Computed values

Formula	System	Functional	Remark	Result
amorphous Si3N4 film surface with NH2 and NH site densities of 4.3 and 4.3 nm⁻², respectively	reaction [C2H3O2]* + Mo(NMe2)4 → NMe2* + [C2H3O2]Mo(NMe2)3 (Mo(NMe2)4 = tetrakis(dimethylamido)molybdenum) at a full inhibitor layer of acetic acid (bound by AcOH + NH2* → C2H3O2* + NH3; 4.3 per nm²), less one molecule per cell,, cell footprint 1.16 nm², gas pressure set to 10 Pa	transition-state theory on rev-vdW-DF2//r2SCAN+rVV10	not checked against measurements; an unconfirmed saddle; its edge-sharing tetrahedra may be unusually reactive; one patch of a glass that a learned potential made; the slab has a lower form; with estimated vibrations	log10 of the net rate per site in s⁻¹ at 150 °C, ignoring competing reactions -25.9; log10 of the net rate per site in s⁻¹ at 250 °C, ignoring competing reactions -21.9; log10 of the net rate per site in s⁻¹ at 350 °C, ignoring competing reactions -19.1
dried amorphous SiO2 surface exposing strained Si sites (free OH density 1.4 nm⁻²)	reaction SiH4 → SiH3* + H*, cell footprint 1.45 nm², gas pressure set to 10 Pa	transition-state theory on HSE06-D3(BJ)//r2SCAN+rVV10	r2SCAN+rVV10 missed its lab check on sticking probabilities; one patch of a glass that a learned potential made; the product can fall back, so it assumes a further step that takes 1 s; the slab has a lower form; with estimated vibrations	log10 of the net rate per site in s⁻¹ at 150 °C, ignoring competing reactions 0.5; log10 of the net rate per site in s⁻¹ at 250 °C, ignoring competing reactions 0.6; log10 of the net rate per site in s⁻¹ at 350 °C, ignoring competing reactions -0.5; log10 of the net rate per site in s⁻¹ at 450 °C, ignoring competing reactions -2.0
W(110) (clean surface)	reaction [S]* + Hf(OiPr)4 → OiPr* + [S]Hf(OiPr)3 (Hf(OiPr)4 = tetraisopropoxohafnium) at a full inhibitor layer of butanethiol (bound by BuSH → C4H9* + S* + ½ H2; 2.7 per nm²), less one molecule per cell,, cell footprint 1.48 nm², gas pressure set to 10 Pa	transition-state theory on rev-vdW-DF2//r2SCAN+rVV10	not checked against measurements; no saddle was found; the products lie above the transition state; with estimated vibrations	log10 of the net rate per site in s⁻¹ at 150 °C, ignoring competing reactions -44.3; log10 of the net rate per site in s⁻¹ at 250 °C, ignoring competing reactions -33.4; log10 of the net rate per site in s⁻¹ at 350 °C, ignoring competing reactions -27.7
amorphous Al2O3 with 7.2 OH per nm²	reaction OH* + Hhfac → hfac* + H2O (Hhfac = hexafluoroacetylacetone (enol)), 1.11 nm² cell, gas at 10 Pa	transition-state theory on r2SCAN+rVV10	this method missed its lab check on sticking probabilities; no saddle was found; one patch of a glass that a learned potential made; the slab has a lower form; with estimated vibrations	log10 of the net rate per site in s⁻¹ at 150 °C, ignoring competing reactions 2.5; log10 of the net rate per site in s⁻¹ at 250 °C, ignoring competing reactions 2.2; log10 of the net rate per site in s⁻¹ at 350 °C, ignoring competing reactions 2.1; log10 of the net rate per site in s⁻¹ at 450 °C, ignoring competing reactions 2.0
pristine C54-TiSi2(001)	reaction HfCl4 → HfCl3* + Cl* at a full inhibitor layer of aniline (bound by aniline → C6H6N* + H*; 4.5 per nm²), less one molecule per cell,, cell footprint 1.57 nm², gas pressure set to 10 Pa	transition-state theory on r2SCAN+rVV10	not checked against measurements; from a constrained structure, not a true saddle; the inhibitors move aside, over an unknown barrier; the product can fall back, so it assumes a further step that takes 1 s; the slab has a lower form; the top may be a constrained point on the way into the layer; with estimated vibrations	log10 of the net rate per site in s⁻¹ at 150 °C, ignoring competing reactions -7.0; log10 of the net rate per site in s⁻¹ at 250 °C, ignoring competing reactions -8.3; log10 of the net rate per site in s⁻¹ at 350 °C, ignoring competing reactions -9.1
a-HfO2 (6.7 OH/nm²)	reaction Hf(NMe2)4 → HfC8H24N4(H)* (in which the surface's O-H bond parts, with what it took from the surface in brackets; Hf(NMe2)4 = tetrakis(dimethylamido)hafnium) at a full inhibitor layer of trichloro(propyl)silane (bound by Si(nPr)Cl3 + H* → SiC3H7Cl2* + HCl; 2.5 per nm²), cell footprint 1.19 nm², gas pressure set to 10 Pa	transition-state theory on ωB97M-V//r2SCAN+rVV10	not checked against measurements; one patch of a glass that a learned potential made; the product can fall back, so it assumes a further step that takes 1 s; with estimated vibrations	log10 of the net rate per site in s⁻¹ at 150 °C, ignoring competing reactions -13.9; log10 of the net rate per site in s⁻¹ at 250 °C, ignoring competing reactions -15.2; log10 of the net rate per site in s⁻¹ at 350 °C, ignoring competing reactions -16.1
bare Cu(111)	reaction HfCp(NMe2)3 → Hf(C5H5)(NMe2)2* + NMe2* (HfCp(NMe2)3 = (cyclopentadienyl)tris(dimethylamido)hafnium) at a full inhibitor layer of benzotriazole (bound by benzotriazole → C6H4N3* + ½ H2; 4.7 per nm²), 1.48 nm² cell, gas at 10 Pa	transition-state theory on r2SCAN+rVV10	not checked against measurements; a surface atom is drawn up, over an unknown barrier; from a constrained structure, not a true saddle; the final products' energy is unknown; with estimated vibrations	log10 of the net rate per site in s⁻¹ at 150 °C, ignoring competing reactions -43.1; log10 of the net rate per site in s⁻¹ at 250 °C, ignoring competing reactions -35.9; log10 of the net rate per site in s⁻¹ at 350 °C, ignoring competing reactions -31.0
a-Si2N2O (NH2: 1.7 nm⁻², OH: 3.4 nm⁻², NH: 3.4 nm⁻²)	reaction O-H* + HfCp(NMe2)3 → O-Hf(C5H5)(NMe2)2* + HNMe2 (HfCp(NMe2)3 = (cyclopentadienyl)tris(dimethylamido)hafnium), cell footprint 1.18 nm², gas pressure set to 10 Pa	transition-state theory on ωB97M-V//r2SCAN+rVV10	r2SCAN+rVV10 missed its lab check on sticking probabilities; its edge-sharing tetrahedra may be unusually reactive; one patch of a glass that a learned potential made; the slab has a lower form	log10 of the net rate per site in s⁻¹ at 150 °C, ignoring competing reactions 4.1; log10 of the net rate per site in s⁻¹ at 250 °C, ignoring competing reactions 4.0; log10 of the net rate per site in s⁻¹ at 350 °C, ignoring competing reactions 3.7; log10 of the net rate per site in s⁻¹ at 450 °C, ignoring competing reactions 3.0
a-TiO2 (4.1 OH/nm²)	reaction aniline → aniline* (which only swaps a proton with the surface), cell footprint 1.46 nm², gas pressure set to 10 Pa	transition-state theory on HSE06-D3(BJ)//r2SCAN+rVV10	r2SCAN+rVV10 missed its lab check on sticking probabilities; one patch of a glass that a learned potential made; other bonds change too; the product can fall back, so it assumes a further step that takes 1 s; the saddle may be that of another motion; the step only swaps a proton, and leaves the molecule whole; with estimated vibrations	log10 of the net rate per site in s⁻¹ at 150 °C, ignoring competing reactions -2.5; log10 of the net rate per site in s⁻¹ at 250 °C, ignoring competing reactions -2.4; log10 of the net rate per site in s⁻¹ at 350 °C, ignoring competing reactions -4.2; log10 of the net rate per site in s⁻¹ at 450 °C, ignoring competing reactions -5.5
Ru(0001) (clean surface)	reaction Hf(NMe2)4 → Hf(NMe2)3* + NMe2* (Hf(NMe2)4 = tetrakis(dimethylamido)hafnium) at a full inhibitor layer of 1,2,4-triazole (bound by triazole → C2H3N3*; 3.8 per nm²), cell footprint 1.57 nm², gas pressure set to 10 Pa	transition-state theory on optB88-vdW//r2SCAN+rVV10	not checked against measurements; an unconfirmed saddle; the inhibitors move aside, over an unknown barrier; the product can fall back, so it assumes a further step that takes 1 s; with estimated vibrations	log10 of the net rate per site in s⁻¹ at 150 °C, ignoring competing reactions -20.7; log10 of the net rate per site in s⁻¹ at 250 °C, ignoring competing reactions -20.6; log10 of the net rate per site in s⁻¹ at 350 °C, ignoring competing reactions -20.5
clean (100) surface of TiN	reaction Mo(NtBu)2(NMe2)2 → Mo(NtBu)2(NMe2)* + NMe2* (Mo(NtBu)2(NMe2)2 = bis(tert-butylimido)bis(dimethylamido)molybdenum) at a full inhibitor layer of butylphosphonic acid (bound by BuPO3H2 → PC4H10O3* + ½ H2; 5.6 per nm²), less one molecule per cell,, cell footprint 1.78 nm², gas pressure set to 10 Pa	transition-state theory on rev-vdW-DF2//r2SCAN+rVV10	not checked against measurements; from a constrained structure, not a true saddle; the final products' energy is unknown; with estimated vibrations	log10 of the net rate per site in s⁻¹ at 150 °C, ignoring competing reactions -89.2; log10 of the net rate per site in s⁻¹ at 250 °C, ignoring competing reactions -73.5; log10 of the net rate per site in s⁻¹ at 350 °C, ignoring competing reactions -62.9
Ir(111) (clean surface)	reaction SiMe3(NMe2) → SiMe3* + NMe2* (SiMe3(NMe2) = (dimethylamino)trimethylsilane), cell footprint 1.02 nm², gas pressure set to 10 Pa	transition-state theory on r2SCAN+rVV10	this method missed its lab check on sticking probabilities; a structure isn't fully relaxed; the product can fall back, so it assumes a further step that takes 1 s; with estimated vibrations	log10 of the net rate per site in s⁻¹ at 150 °C, ignoring competing reactions -0.7; log10 of the net rate per site in s⁻¹ at 250 °C, ignoring competing reactions 0.2; log10 of the net rate per site in s⁻¹ at 350 °C, ignoring competing reactions -1.7; log10 of the net rate per site in s⁻¹ at 450 °C, ignoring competing reactions -3.6
Mo(110) (clean surface)	reaction Mo(PhEt)2 → Mo(PhEt)* + PhEt* (Mo(PhEt)2 = bis(ethylbenzene)molybdenum) at a full inhibitor layer of butanal (bound by butanal → C4H7O* + ½ H2; 5.9 per nm²), cell footprint 1.54 nm², gas pressure set to 10 Pa	transition-state theory on rev-vdW-DF2//r2SCAN+rVV10	not checked against measurements; a surface atom is drawn up, over an unknown barrier; from a constrained structure, not a true saddle; the final products' energy is unknown; with estimated vibrations	log10 of the net rate per site in s⁻¹ at 150 °C, ignoring competing reactions -98.2; log10 of the net rate per site in s⁻¹ at 250 °C, ignoring competing reactions -79.6; log10 of the net rate per site in s⁻¹ at 350 °C, ignoring competing reactions -67.0
Cu2O(100) surface bearing 5.6 bridging OH groups per nm², representing the native oxide of copper	reaction O-H* + HfCp(NMe2)3 → O-Hf(C5H5)(NMe2)2* + HNMe2 (HfCp(NMe2)3 = (cyclopentadienyl)tris(dimethylamido)hafnium), cell footprint 1.43 nm², gas pressure set to 10 Pa	transition-state theory on optB88-vdW//r2SCAN+rVV10	r2SCAN+rVV10 missed its lab check on sticking probabilities	log10 of the net rate per site in s⁻¹ at 150 °C, ignoring competing reactions 4.1; log10 of the net rate per site in s⁻¹ at 250 °C, ignoring competing reactions 4.1; log10 of the net rate per site in s⁻¹ at 350 °C, ignoring competing reactions 3.7; log10 of the net rate per site in s⁻¹ at 450 °C, ignoring competing reactions 2.8